Relaxed structures from a DFT study of HNMe2 adsorbed on GaN(0001), with three F for every four top Ga atoms

They can include metastable forms and reference structures, such as a clean host or a free molecule. Learned potentials proposed many of the starting structures, and made any amorphous part.

A slab (C2F9Ga48H16N49), relaxed in r2SCAN+rVV10 with the first 57 atoms held:
124
Lattice="11.0056 0 0 -5.5028 9.5311 0 0 0 32" pbc="T T F"
H 1.827 0.012 5
H -0.903 1.589 5
H 1.827 3.165 5
H 7.33 3.189 5
H 4.599 4.766 5
H 7.33 6.342 5
H 1.827 6.366 5
H -0.903 7.943 5
H 1.827 9.519 5
N 7.339 0.003 6.02
N 4.586 1.589 5.953
N 10.085 1.589 6.02
N 1.836 3.18 6.02
N 7.339 3.174 6.02
N -0.917 4.766 5.953
N 4.582 4.766 6.02
N -3.667 6.357 6.02
N 1.836 6.351 6.02
N -0.921 7.943 6.02
N 4.586 7.943 5.953
N -3.667 9.528 6.02
Ga 3.708 0.068 6.603
Ga 0.917 1.589 6.64
Ga 6.341 1.589 6.603
Ga 3.708 3.109 6.603
Ga -1.795 3.245 6.603
Ga 0.839 4.766 6.603
Ga 6.42 4.766 6.64
Ga -1.795 6.286 6.603
Ga 3.708 6.422 6.603
Ga 0.917 7.943 6.64
Ga 6.341 7.943 6.603
Ga 3.708 9.463 6.603
N 3.668 0 8.559
N 9.171 0 8.559
N 0.917 1.589 8.559
N 6.42 1.589 8.559
N -1.834 3.177 8.559
N 3.668 3.177 8.559
N 0.917 4.766 8.559
N 6.42 4.766 8.559
N -1.834 6.354 8.559
N 3.668 6.354 8.559
N -4.586 7.943 8.559
N 0.917 7.943 8.559
Ga 1.834 0 9.197
Ga 7.337 0 9.197
Ga -0.917 1.589 9.197
Ga 4.586 1.589 9.197
Ga 1.834 3.177 9.197
Ga 7.337 3.177 9.197
Ga -0.917 4.766 9.197
Ga 4.586 4.766 9.197
Ga -3.668 6.354 9.197
Ga 1.834 6.354 9.197
Ga -0.917 7.943 9.197
Ga 4.586 7.943 9.197
N 1.845 0.018 11.144
N 4.59 1.569 11.103
N 10.067 1.6 11.144
N 1.818 3.196 11.12
N 7.326 3.2 11.147
N 4.589 4.778 11.125
N -0.912 7.931 11.145
N 1.851 9.505 11.119
N -0.915 4.75 11.168
N 1.829 6.34 11.162
N -3.673 6.362 11.161
N 4.604 7.94 11.151
Ga 6.429 1.567 11.707
Ga 3.667 3.168 11.688
Ga 0.905 1.615 11.757
Ga 9.149 3.181 11.829
Ga 6.398 4.785 11.814
Ga -1.831 6.34 11.805
Ga 3.67 6.358 11.807
Ga 0.924 7.937 11.807
Ga -4.571 7.97 11.817
Ga -1.814 9.526 11.782
Ga 3.678 9.521 11.795
Ga 0.911 4.758 11.861
N 6.429 1.522 13.605
N 3.684 3.129 13.566
N 0.881 1.659 13.668
N -1.831 6.326 13.742
N 0.931 7.939 13.741
N 3.689 9.511 13.733
N 3.73 0.009 13.755
N 9.075 3.169 13.829
N 6.359 4.802 13.798
N 3.691 6.352 13.751
N -4.524 8.039 13.79
N 0.904 4.728 13.866
Ga 1.895 0.167 14.297
Ga 4.636 1.648 14.278
Ga 7.175 3.126 14.292
Ga 10.073 1.571 14.358
Ga 1.957 3.141 14.411
Ga 4.473 4.689 14.362
Ga -3.668 6.403 14.378
Ga 1.865 6.353 14.434
Ga -0.894 7.916 14.366
Ga 4.615 7.945 14.405
Ga 1.858 9.518 14.36
Ga -0.96 4.742 14.459
F 2.55 1.564 15.63
F 5.539 2.892 15.602
F 3.078 4.354 15.693
F 7.437 0.639 16.011
F -0.529 1.68 16.087
F -3.625 6.345 16.149
F 1.799 6.794 16.142
F -1.052 7.814 16.131
F 4.722 7.891 16.153
H 7.761 4.206 16.448
N -1.207 4.819 16.464
H -1.474 5.798 16.621
H 8.963 2.916 16.878
C 8.689 3.964 16.97
H 0.807 5.257 16.979
H 0.336 3.519 17.087
C 0.029 4.55 17.257
H 8.505 4.202 18.019
H -0.202 4.673 18.316

A slab (C2F9Ga48H16N49), relaxed in r2SCAN+rVV10 with the first 57 atoms held:
124
Lattice="11.0056 0 0 -5.5028 9.5311 0 0 0 32" pbc="T T F"
H 1.827 0.012 5
H -0.903 1.589 5
H 1.827 3.165 5
H 7.33 3.189 5
H 4.599 4.766 5
H 7.33 6.342 5
H 1.827 6.366 5
H -0.903 7.943 5
H 1.827 9.519 5
N 7.339 0.003 6.02
N 4.586 1.589 5.953
N 10.085 1.589 6.02
N 1.836 3.18 6.02
N 7.339 3.174 6.02
N -0.917 4.766 5.953
N 4.582 4.766 6.02
N -3.667 6.357 6.02
N 1.836 6.351 6.02
N -0.921 7.943 6.02
N 4.586 7.943 5.953
N -3.667 9.528 6.02
Ga 3.708 0.068 6.603
Ga 0.917 1.589 6.64
Ga 6.341 1.589 6.603
Ga 3.708 3.109 6.603
Ga -1.795 3.245 6.603
Ga 0.839 4.766 6.603
Ga 6.42 4.766 6.64
Ga -1.795 6.286 6.603
Ga 3.708 6.422 6.603
Ga 0.917 7.943 6.64
Ga 6.341 7.943 6.603
Ga 3.708 9.463 6.603
N 3.668 0 8.559
N 9.171 0 8.559
N 0.917 1.589 8.559
N 6.42 1.589 8.559
N -1.834 3.177 8.559
N 3.668 3.177 8.559
N 0.917 4.766 8.559
N 6.42 4.766 8.559
N -1.834 6.354 8.559
N 3.668 6.354 8.559
N -4.586 7.943 8.559
N 0.917 7.943 8.559
Ga 1.834 0 9.197
Ga 7.337 0 9.197
Ga -0.917 1.589 9.197
Ga 4.586 1.589 9.197
Ga 1.834 3.177 9.197
Ga 7.337 3.177 9.197
Ga -0.917 4.766 9.197
Ga 4.586 4.766 9.197
Ga -3.668 6.354 9.197
Ga 1.834 6.354 9.197
Ga -0.917 7.943 9.197
Ga 4.586 7.943 9.197
N 1.825 0.015 11.122
N 7.336 0.006 11.141
N 4.574 1.598 11.12
N 1.819 3.193 11.135
N 7.329 3.17 11.143
N 4.592 4.762 11.135
N -3.651 6.384 11.14
N -0.888 7.911 11.124
N 10.079 1.591 11.151
N -0.932 4.746 11.153
N 1.849 6.349 11.157
N 4.593 7.934 11.159
Ga 6.438 4.789 11.735
Ga -1.823 9.508 11.694
Ga 0.912 1.606 11.78
Ga 6.392 1.581 11.784
Ga 3.648 3.18 11.768
Ga 9.152 3.168 11.828
Ga 0.897 4.774 11.819
Ga -1.816 6.34 11.812
Ga 3.686 6.341 11.822
Ga 0.941 7.944 11.805
Ga -4.577 7.97 11.81
Ga 3.668 9.523 11.804
N -1.794 9.467 13.58
N 0.911 1.616 13.714
N 6.321 1.573 13.742
N 3.627 3.182 13.717
N 6.471 4.835 13.65
N 0.969 7.946 13.745
N 3.664 9.503 13.739
N 9.084 3.144 13.812
N 0.864 4.78 13.761
N -1.8 6.332 13.773
N 3.731 6.295 13.799
N -4.541 8.027 13.781
Ga 1.939 0.104 14.285
Ga 4.454 1.549 14.318
Ga 7.185 3.178 14.309
Ga 4.675 4.676 14.3
Ga -3.643 6.414 14.345
Ga -0.873 7.939 14.322
Ga 7.338 0.014 14.403
Ga 10.078 1.542 14.375
Ga 1.804 3.193 14.41
Ga 1.862 6.337 14.389
Ga 4.608 7.94 14.427
Ga -0.956 4.726 14.47
F 2.99 1.186 15.63
F 5.589 3.512 15.648
F 7.455 0.608 16.068
F -0.589 1.607 16.112
F 1.672 3.538 16.145
F 7.318 6.296 16.109
F 1.947 6.518 16.137
F -0.94 8.289 16.052
F 4.721 7.949 16.171
H 8.546 2.783 16.454
N -1.053 4.396 16.462
H -0.291 3.72 16.598
H 7.865 4.443 16.8
C 8.695 3.751 16.934
H 0.2 6.011 17.037
H -1.552 6.299 17.233
C -0.75 5.573 17.33
H 8.79 3.533 17.999
H -0.685 5.229 18.363

A slab (F9Ga48H9N48), relaxed in r2SCAN+rVV10 with the first 57 atoms held:
114
Lattice="11.0056 0 0 -5.5028 9.5311 0 0 0 28" pbc="T T F"
H 1.827 0.012 5
H -0.903 1.589 5
H 1.827 3.165 5
H 7.33 3.189 5
H 4.599 4.766 5
H 7.33 6.342 5
H 1.827 6.366 5
H -0.903 7.943 5
H 1.827 9.519 5
N 7.339 0.003 6.02
N 4.586 1.589 5.953
N 10.085 1.589 6.02
N 1.836 3.18 6.02
N 7.339 3.174 6.02
N -0.917 4.766 5.953
N 4.582 4.766 6.02
N -3.667 6.357 6.02
N 1.836 6.351 6.02
N -0.921 7.943 6.02
N 4.586 7.943 5.953
N -3.667 9.528 6.02
Ga 3.708 0.068 6.603
Ga 0.917 1.589 6.64
Ga 6.341 1.589 6.603
Ga 3.708 3.109 6.603
Ga -1.795 3.245 6.603
Ga 0.839 4.766 6.603
Ga 6.42 4.766 6.64
Ga -1.795 6.286 6.603
Ga 3.708 6.422 6.603
Ga 0.917 7.943 6.64
Ga 6.341 7.943 6.603
Ga 3.708 9.463 6.603
N 3.668 0 8.559
N 9.171 0 8.559
N 0.917 1.589 8.559
N 6.42 1.589 8.559
N -1.834 3.177 8.559
N 3.668 3.177 8.559
N 0.917 4.766 8.559
N 6.42 4.766 8.559
N -1.834 6.354 8.559
N 3.668 6.354 8.559
N -4.586 7.943 8.559
N 0.917 7.943 8.559
Ga 1.834 0 9.197
Ga 7.337 0 9.197
Ga -0.917 1.589 9.197
Ga 4.586 1.589 9.197
Ga 1.834 3.177 9.197
Ga 7.337 3.177 9.197
Ga -0.917 4.766 9.197
Ga 4.586 4.766 9.197
Ga -3.668 6.354 9.197
Ga 1.834 6.354 9.197
Ga -0.917 7.943 9.197
Ga 4.586 7.943 9.197
N 4.58 1.605 11.108
N 10.069 1.611 11.135
N 1.815 3.154 11.107
N 7.321 3.204 11.136
N -0.916 4.757 11.123
N 4.57 4.78 11.143
N -0.881 7.95 11.146
N -3.65 9.503 11.141
N 7.327 6.339 11.162
N 1.817 6.358 11.163
N 4.618 7.952 11.167
N 1.85 9.506 11.155
Ga 0.91 1.559 11.744
Ga 6.419 1.591 11.712
Ga 3.635 3.182 11.743
Ga -1.816 6.35 11.748
Ga 3.701 0.013 11.766
Ga 9.199 0.013 11.795
Ga 9.145 3.208 11.809
Ga 0.91 4.734 11.784
Ga 6.386 4.763 11.84
Ga 3.655 6.377 11.794
Ga -4.552 7.932 11.859
Ga 0.931 7.94 11.876
N 0.887 1.477 13.643
N 6.397 1.579 13.604
N -1.78 6.356 13.643
N 3.777 0.051 13.696
N 3.572 3.176 13.663
N 0.904 4.649 13.697
N 3.629 6.418 13.729
N 9.241 0.044 13.762
N 9.089 3.243 13.766
N 6.311 4.756 13.835
N -4.49 7.918 13.893
N 0.963 7.966 13.956
Ga 7.411 0.127 14.306
Ga -0.903 1.711 14.32
Ga 4.6 1.702 14.285
Ga 4.404 4.756 14.331
Ga 1.986 0.039 14.378
Ga 1.757 3.033 14.391
Ga 7.241 3.112 14.446
Ga -0.91 4.808 14.448
Ga -3.549 6.253 14.39
Ga -0.958 7.922 14.39
Ga 4.618 7.953 14.379
Ga 1.779 6.193 14.463
F 2.506 1.498 15.652
F 7.904 1.475 15.683
F -0.034 2.85 15.671
F 5.402 2.798 15.676
F 2.887 4.909 15.68
F -2.796 5.081 15.725
F 0.085 5.997 15.713
F -2.189 8.069 15.79
F 4.47 7.949 16.148
